{"formula": "TiLiCsF6", "sg": "Pbcn", "xc": "HSE06 hybrid DFT", "computed least direct gap [eV]": 7.14, "computed band gap with spin-orbit coupling [eV]": 7.12}
{"formula": "AlIn2Mg6", "sg": "C2/c", "xc": "r2SCAN meta-GGA", "plasma frequency [eV]": 6.22, "rms Fermi velocity [×10⁵ m/s]": 8.93, "resistivity times mean free path [×10⁻¹⁶ Ω m²]": 12.2, "lowest plasma frequency [eV]": 5.95, "highest plasma frequency [eV]": 6.45, "resistivity times mean free path along best axis [×10⁻¹⁶ Ω m²]": 11.3}
{"formula": "In3HgBr3", "sg": "R-3", "xc": "r²SCAN+rVV10", "band centre from the valence band top (filled shells, Br 4p) [eV]": -3.50}
{"formula": "CaLa3Au4", "sg": "I4/mmm", "xc": "r2SCAN meta-GGA", "mean Bader charge (Ca) [e]": 1.38, "mean Bader charge (La) [e]": 1.51, "mean Bader charge (Au) [e]": -1.48}
{"formula": "Tl2CsAsCl6", "sg": "R-3", "xc": "r²SCAN+rVV10", "formation energy [eV/atom]": -1.27}
{"formula": "Ru3Sm2Si5", "sg": "P4/mnc", "xc": "r2SCAN meta-GGA", "plasma frequency [eV]": 1.55, "rms Fermi velocity [×10⁵ m/s]": 2.56, "resistivity times mean free path [×10⁻¹⁶ Ω m²]": 55.6, "lowest plasma frequency [eV]": 1.42, "highest plasma frequency [eV]": 1.77, "resistivity times mean free path along best axis [×10⁻¹⁶ Ω m²]": 44.0}
{"formula": "Al2W3V3", "sg": "Pmm2", "xc": "r2SCAN meta-GGA", "states at Fermi level with spin-orbit coupling [per eV per atom]": 0.85, "cohesive energy with spin-orbit coupling [eV/atom]": 5.63}
{"formula": "Nb4GeC2S", "sg": "P-6m2", "xc": "r2SCAN meta-GGA", "states at the Fermi level per eV per atom of its element (Nb 4d)": 0.69, "states at the Fermi level per eV per atom of its element (Ge 4s)": 0.024, "states at the Fermi level per eV per atom of its element (Ge 4p)": 0.29, "states at the Fermi level per eV per atom of its element (C 2p)": 0.091, "states at the Fermi level per eV per atom of its element (S 3p)": 0.13}